Simulation summary

CsCoCrSe3 (Cmcm, no. 63) by r²SCAN+rVV10 => density ρ 5.28 g/cm³, cohesive energy of the solid 3.78 eV per atom, density of states at the Fermi level 0.245 per eV per atom
LuZrAs (P4/nmm, no. 129) by PBE => density ρ 8.78 g/cm³, cohesive energy of the solid 5.37 eV per atom, density of states at the Fermi level 0.95 per eV per atom
Sc2OsCd (Fm-3m, no. 225) by r2SCAN => density ρ 8.81 g/cm³, cohesive energy of the solid 4.69 eV per atom, density of states at the Fermi level 0.44 per eV per atom
Ca2PbCl6 (P-6) by r2SCAN => density ρ 3.94 g/cm³, ΔE vs. competing phases 52 meV per atom, cohesive energy of the solid 3.88 eV per atom
PuPtPb (F-43m, no. 216) by r2SCAN => density ρ 13.77 g/cm³, ΔE vs. competing phases 15 meV per atom, cohesive energy of the solid 4.64 eV per atom, density of states at the Fermi level 1.06 per eV per atom
V2B2As (Cmmm, no. 65) by PBE => density ρ 6.30 g/cm³, ΔE vs. competing phases 314 meV per atom, cohesive energy of the solid 5.63 eV per atom, density of states at the Fermi level 0.84 per eV per atom
YbYH3 (Fd-3m, no. 227) by r2SCAN => density ρ 6.24 g/cm³, cohesive energy of the solid 3.25 eV per atom, density of states at the Fermi level 0.679 per eV per atom
K2PtCl6-type Cs2TcCl6 by r²SCAN+rVV10 => density ρ 3.65 g/cm³, ΔE vs. competing phases -177 meV per atom, cohesive energy of the solid 3.58 eV per atom
RbBeAs (P4/nmm, no. 129) by r2SCAN => density ρ 3.97 g/cm³, ΔE vs. competing phases 141 meV per atom, cohesive energy of the solid 2.89 eV per atom
Ti4Au4N3 (R-3m, no. 166) by r2SCAN => density ρ 11.75 g/cm³, cohesive energy of the solid 5.43 eV per atom, density of states at the Fermi level 0.433 per eV per atom
ErW2B2 (C2/c, no. 15) by PBE => density ρ 12.35 g/cm³, ΔE vs. competing phases 320 meV per atom, density of states at the Fermi level 0.41 per eV per atom
HfRh (Cmcm, no. 63) by PBE => density ρ 13.05 g/cm³, ΔE vs. competing phases 38 meV per atom, cohesive energy of the solid 6.91 eV per atom, density of states at the Fermi level 0.59 per eV per atom
YbOBr (Pmmn, no. 59) by r²SCAN+D4 => density ρ 6.49 g/cm³ [measured: YbOBr (P4/nmm): density 7.504 g/cm³]
LaCoO2 (R-3m, no. 166) by PBE => density ρ 5.21 g/cm³, ΔE vs. competing phases 210 meV per atom, cohesive energy of the solid 6.02 eV per atom
TlCoF6 (Fm-3m, no. 225) by r²SCAN+U => density ρ 4.67 g/cm³
Ba2InBSe5 (Pmc21, no. 26) by PBE => density ρ 4.80 g/cm³, ΔE vs. competing phases 22 meV per atom, cohesive energy of the solid 3.97 eV per atom